First-principles data

Task: estimate the r2SCAN+rVV10 result for the reaction Mo(CO)6 → Mo(CO)5* + CO at a full inhibitor layer of 2,2,6,6-tetramethyl-3,5-heptanedione (enol) (bound by Hthd + OH* → C11H19O2* + H2O; 1.4 per nm²), less one molecule per cell, on amorphous SiO2 surface bearing 4.1 OH groups per nm² (1.45 nm² surface unit cell) (remark: not checked against measurements; from a constrained structure, not a true saddle; one patch of a glass that a learned potential made; the slab has a lower form).
Answer: transition-state energy (relative to the separated reactants) 0.59 eV, activation barrier (from the adsorbed state) 1.44 eV and shift of the transition-state energy by the inhibitor (inhibited less uninhibited surface, each at its best site) 0.22 eV

Task: estimate the r2SCAN+rVV10 result for single Ti atom on freestanding 1H-WSe2 monolayer with two adjacent Se vacancies in the top Se layer (transition state for permeation through the layer) (remark: the top is a crossing of two electronic states).
Answer: height above the sheet's mid-plane -2.37 Å, Bader charge of Ti 1.25 e, Hirshfeld moment of Ti 0.10 μB, net spin moment 0 μB, shortest Ti-Se distance 2.33 Å and shortest Ti-W distance 2.58 Å

Q: What does RPBE give for the Σ5 (310)[001] symmetric tilt grain boundary in rock-salt ZrN (remark: not checked against measurements)?
A: The grain boundary energy is 1.743 J/m².

Task: estimate the RPBE//r2SCAN+rVV10 result for N adsorbed on clean Mo(100), coverage 1.3 nm⁻² (surface unit cell of 0.79 nm²) (remark: r2SCAN+rVV10 missed its lab check on level shifts; r2SCAN+rVV10's magnetism here may be an artefact).
Answer: work function 3.72 eV and change in work function from the unmodified surface -0.18 eV

Task: estimate the DFT (r2SCAN) result for H_i in a-Ga-Zn-O (Ga:Zn = 5:1) (174-atom cell, configuration 3) (remark: a learned potential made the glass; the activation energy is too high, to judge by measurements).
Answer: long-range migration barrier from the deepest site (charge +1) 1.45 eV

Task: estimate the PBEsol on HSE06 geometries result for Mn_Ga in monoclinic gallia (charge 0, spin 2, on the Ga site with 6 O at a mean 2.00 Å, about C1 symmetry, nucleus: Ga with 4 O at 1.83 to 1.87 Å, 3.28 Å from the atom with the most spin, mean of 2 alike).
Answer: quadrupole coupling eQVzz/h of ⁶⁹Ga 14.7 MHz and net spin on the atom (in its Voronoi cell) 0.004 electrons

Task: estimate the HISS result for a Si dangling bond (backed by three Si, a model of the Pb1 centre) with added F near the interface of Si(001)/Si4O5N2 system (1.1 Å from interface 2 on the Si side) (remark: one site in one model; shallow levels aren't counted; a lower structure may be missing).
Answer: stable charge across the gap of Si 0.00 e

Task: estimate the PBEsol ΔSCF on r2SCAN geometries result for the H_i-P_Si complex in zinc-blende Si0.5Ge0.5 (an ordered alloy, charge 0, atom: P with 1 H at 1.49 Å and 4 Ge at 2.38 to 2.73 Å, part of the defect) (remark: such values missed their lab check, which had only other elements; one k-point can split like atoms by about 0.3 eV).
Answer: core-level P 2p binding-energy shift (relative to P on Ge's site at charge +1) -0.52 eV

Q: What does PBEsol on r2SCAN+rVV10 geometries give for oxygen-deficient Ca-doped rutile TiO2 (1 Ti-site Ca and 1 O vacancy in 8 f.u.) (lowest-energy configuration found, relaxed to zero stress, space group Cm, parent rutile axes with a ≤ b) (remark: this method missed its lab check)?
A: The optical permittivity along a is 5.57, the optical permittivity along b is 5.57 and the optical permittivity along c is 6.18.

Q: What does HSE06 on r2SCAN+rVV10 geometries give for scandium substituted on the hafnium site at the 180° domain wall on (100) in ferroelectric Pca2_1 HfO2 (unflipped tetragonal distortion, zero polar-layer shift across the wall, q = -1, defect at x = 0, y = 0, z = 0 of the nonpolar parent cell, areal density 1/(51 Å²) on the wall, wall migration with oxygen remaining in the same tetrahedral hole) (remark: not checked against measurements; the fixed cell favours places midway through a step; depends on the cell's width; uncorrected for its images' field, which can attract the wall)?
A: The barrier for the wall to step through the defect (easier direction) is 0.324 eV, the barrier for the wall to step through the defect (harder direction) is 0.327 eV, the highest overall climb for the wall to pass the defect (easier direction) is 0.348 eV and the highest overall climb for the wall to pass the defect (harder direction) is 0.350 eV.

Task: estimate the LDA on r2SCAN+rVV10 geometries result for an MFM capacitor at V = 0 (film: Pca21 Hf0.5Zr0.5O2 (001), both electrodes: TiN (111) with Ti termination) (8 cation planes thick, ordered alloy, rock-salt TiN strained to fit the film, abrupt single-domain model, polarization counted from cubic fluorite, polarized from bottom to top, with one O vacancy between cation planes 4 and 5 from the bottom, on a site that is fourfold in the bulk, one per 79 Å², neutral cell) (remark: not checked against measurements; the film became distorted at an interface).
Answer: vacancy formation energy (relative to O2 at 0 K, uncorrected) 6.53 eV

Q: What does a collision-limit estimate on CCSD(T)//PBE0-D3(BJ) give for the gas-phase reaction GaH3(PMe3) → GaH3 + PMe3 (remark: not checked against measurements)?
A: The log10 of an upper bound on the high-pressure rate constant in s⁻¹ (200 °C) is 6.2, the log10 of an upper bound on the high-pressure rate constant in s⁻¹ (300 °C) is 8.1 and the log10 of an upper bound on the high-pressure rate constant in s⁻¹ (400 °C) is 9.4.

Q: What does optB88-vdW//r2SCAN+rVV10 give for MoOCl4 adsorbed on a full inhibitor layer of pyridine (bound by pyridine → C5H4N* + ½ H2; 4.7 per nm²) on clean tungsten (110) surface (1.48 nm² surface unit cell) (remark: not checked against measurements; the adsorbed precursor is ionized, so this holds only at about one per cell)?
A: The molecular adsorption energy (negative if bound) is -2.42 eV.

Task: estimate the CCSD(T)//ωB97X-D3(BJ) result for the gas-phase dissociative electron attachment e⁻ + AsH(iPr) → As(iPr) + H⁻ (remark: not checked against measurements).
Answer: thermochemical threshold energy at 0 K 2.17 eV

Q: What does PBEsol (partly with r2SCAN force constants) + T-matrix and Boltzmann transport give for Cl_P in zinc-blende boron phosphide (N_defect = 1e20 cm^-3, charge state +2, free-carrier scattering omitted) (remark: the same calculation in r2SCAN missed its lab check on dopants that give free carriers; from a small supercell, whose images affect the defect strongly)?
A: The lattice thermal conductivity at 200 K is 285 W/(m K), the lattice thermal conductivity at 400 K is 134 W/(m K) and the lattice thermal conductivity at 600 K is 94.5 W/(m K).

Q: What does harmonic transition-state theory on RPBE//rev-vdW-DF2 give for the dissociation of adsorbed CHOH into adsorbed HCO and H on Ru(10-11)?
A: The log10 of the forward rate constant in s⁻¹ (200 °C) is 7.1, the log10 of the forward rate constant in s⁻¹ (300 °C) is 8.2, the log10 of the forward rate constant in s⁻¹ (400 °C) is 9.0 and the log10 of the backward rate constant in s⁻¹ (300 °C, per site at unit coverages) is -0.3.

Q: What does rev-vdW-DF2 give for the dissociation of adsorbed COOH into adsorbed COH and O on Ir(111) (remark: not checked against measurements)?
A: The reaction energy (each species adsorbed separately) is 0.19 eV.

Task: estimate the PBE0-D3(BJ)/SMD//B3LYP-D4 with no outer waters and a literature proton hydration energy result for the aqueous-phase reaction MnCl2(H2O)4 → MnCl2(OH)(H2O)⁻ + 2 H2O + H⁺ (remark: the same calculation in ωB97M-V/SMD missed its lab check; the method's mean absolute error on like measurements is 4.1 log units).
Answer: pKa at 25 °C 10.4

Q: What does rev-vdW-DF2 give for the surface step CuI* + H* → Cu* + HI* on a Cu(111) surface (remark: this method puts whole depositions too far uphill)?
A: The reaction energy (each species adsorbed separately) is 1.63 eV.

Q: What does DFT (r2SCAN) give for a Ga atom (bonded to 4 O; 3.32 Å from the defect) at an O vacancy holding one H (charge +1; as H on metal; the missing O was bonded to 2 Ga and 2 Zn; nearest metals Ga at 1.8 Å, Zn at 2.1 Å, Ga at 2.4 Å, Zn at 2.6 Å and Ga at 3.4 Å) in amorphous Ga-Zn oxide (Ga:Zn = 2:1) (remark: not checked against measurements; a learned potential made the glass; without the cell's charged background, about 0.2 eV higher per unit of positive charge; with the core hole its sign may differ)?
A: The initial-state Ga 1s binding-energy shift (relative to its element's mean in the defect-free film) is 0.33 eV and the initial-state Ga 1s binding-energy shift (relative to the same atom without the defect) is 0.08 eV.

Q: What does ωB97M-V//ωB97X-D3(BJ) give for the gas-phase dissociation HfF4(AsH3)⁺ (in loosely held pieces) → HfF4⁺ + AsH3 (remark: not checked against measurements)?
A: The dissociation energy at 0 K is 4.73 eV.

Task: estimate the DFT-LDA result for wurtzite Al0.75Sc0.25N with La on 8.33% of the cation sites ((0001) film at -3% biaxial strain, one quasi-random Al32Sc12La4N48 cell) (remark: the same calculation in r2SCAN+rVV10 missed its lab check).
Answer: optical permittivity perpendicular to c 5.77 and optical permittivity along c 5.92

Task: estimate the a collision-limit estimate on PBE0-D3(BJ) result for the gas-phase reaction Mo(NEtMe)5 → Mo(NEtMe)4 + NEtMe (remark: not checked against measurements).
Answer: log10 of an upper bound on the high-pressure rate constant in s⁻¹ (200 °C) 8.1, log10 of an upper bound on the high-pressure rate constant in s⁻¹ (300 °C) 10.2 and log10 of an upper bound on the high-pressure rate constant in s⁻¹ (400 °C) 11.6

Task: estimate the LAK on r2SCAN geometries result for an In atom (bonded to 5 O; 2.75 Å from the defect) at interstitial H (charge -1; as a hydroxyl; nearest metals Ga at 2.4 Å, In at 2.7 Å, In at 2.7 Å, In at 2.8 Å and In at 2.8 Å) in amorphous indium gallium zinc oxide with an atomic ratio of In:Ga:Zn = 2:1:1 (remark: such values missed their lab check, which had only other elements; a learned potential made the glass; metals trap two of the electrons, and in HSE06 such forms are almost never as stable as charge +1; the sign means little, as η is near 1).
Answer: quadrupole coupling C_Q of ¹¹⁵In 250 MHz